Crystal; Space group; System; Theory; Result
LuRh2In; No. 225; -; r²SCAN; "volumetric mass density 11.89 g/cm^3; energy above the lowest-energy combination of other phases 8 meV per atom; cohesive energy 5.28 eV/atom; total density of states (TDOS) at EF 0.22 per eV per atom"
Cs4LuSc3O8; No. 19; temperature: 300; Boltzmann equation in PET-MAD, on a structure that the potential relaxed and DFT didn't; mode-averaged relative phonon linewidth ⟨Γ/ω⟩ (MLFF + BTE, 300 K) 12.7 %